Calculated properties

Calculations on Sn2SeS3 in Pm with r2SCAN+rVV10 and r2SCAN yield an elastic tensor component C11 of 27.4 GPa, an elastic tensor component C12 of 11.4 GPa, an elastic tensor component C13 of 11.6 GPa, an elastic tensor component C22 of 128 GPa, an elastic tensor component C23 of 34.4 GPa and an elastic tensor component C33 of 128 GPa.
Calculations on K2SrCr2O8 in R-3m with r2SCAN yield a hull distance of 0.0 meV atom⁻¹, a cohesive energy (E_coh) of 4.90 eV atom⁻¹ and a theoretical density of 3.41 g/cc.
Calculations on negative charge carriers (e⁻) in CuIn3P2S2 in P-4m2 with HSE06 with spin–orbit coupling yield a thermopower at 900 K for a doping level of 1e+18 cm⁻³ of -368 μV/K, a thermopower at 900 K for a doping level of 1e+19 cm⁻³ of -186 μV/K and a thermopower at 900 K for a doping level of 1e+20 cm⁻³ of -68 μV/K.
Calculations on RbCuO2 in Cmcm with HSE06 yield a high-frequency dielectric constant ε∞ of 3.41, a refr. index of 1.85, a birefringence magnitude of 0.830, a reflectance R (hν < Eg) of 0.089 and an electronic polarizability αe of 8.27 Å³ per formula unit.
With r2SCAN, we obtain for Na3MgHP2O8 in P-1 a formation energy of -2.4 eV atom⁻¹.
With r2SCAN+U and HSE06, we obtain for MnAl2TiO6 in R3 a high-frequency dielectric constant ε∞ of 4.20, a lattice contribution to the static dielectric constant of 11.2, a refr. index of 2.05, a birefringence magnitude of 0.055, a reflectance R (hν < Eg) of 0.118 and an electronic polarizability αe of 11.8 Å³ per formula unit.
Calculations on Zn4InAs3 in R-3m with HSE06 with spin–orbit coupling yield an intrinsic a-axis conductivity normalised by the relaxation time τ at 300 K of 68 ×10¹⁸ per Ω m s, an intrinsic a-axis conductivity normalised by the relaxation time τ at 600 K of 70 ×10¹⁸ per Ω m s, an intrinsic a-axis conductivity normalised by the relaxation time τ at 900 K of 72 ×10¹⁸ per Ω m s, a c-axis electrical conductivity per relaxation time σ/τ of the undoped material at 300 K of 160 ×10¹⁸ per Ω m s, a c-axis electrical conductivity per relaxation time σ/τ of the undoped material at 600 K of 160 ×10¹⁸ per Ω m s and a c-axis electrical conductivity per relaxation time σ/τ of the undoped material at 900 K of 160 ×10¹⁸ per Ω m s.
Calculations on TeO3 in P6322 with r2SCAN yield a phonon frequency ω of the mode with the highest Raman intensity of 437 cm^-1, a Raman peak area percent (strongest line) of 90, a scattering efficiency of the strongest Raman line of 1900 ×10⁻⁹ per cm per sr, a total Raman scattering efficiency S of 2100 ×10⁻⁹ per cm per sr and a mean ε∞ of 4.95.
With r2SCAN and r2SCAN+rVV10, we obtain for Ag2ZnGeTe4 in I-4 a maximum polar LO phonon wavenumber of 223 cm^-1.
Calculations on BeZnSn2As4 in I-42m (calculated at 300 K) with r2SCAN yield a phonon thermal conductivity (κph) of 20 W/m·K, a phonon thermal conductivity of the isotopically pure crystal of 21 W/m·K, a lattice thermal conductivity at a grain size of 100 nm of 7.6 W/m·K, a lattice thermal diffusivity of 13 mm²/s, a ρc_v of 1.59 MJ/(m³ K) and an anharmonic linewidth/frequency (heat-capacity-weighted, %) of 0.51.
Calculations on electrons in Cd3TeO6 in R-3 with HSE06 with spin–orbit coupling yield a thermopower at 900 K for a doping level of 1e+18 cm⁻³ of -464 μV/K, a thermopower at 900 K for a doping level of 1e+19 cm⁻³ of -270 μV/K and a thermopower at 900 K for a doping level of 1e+20 cm⁻³ of -105 μV/K.
With r2SCAN, we obtain for YAu2(SO4)4 in C2/m (at 600 K) a percentage ratio of third-order to harmonic forces under classical thermal sampling of 18, a percentage share of four-phonon interactions in the scattering of heat-conducting phonons of 24 and a tunnelling contribution as a percentage of thermal conductivity of 37.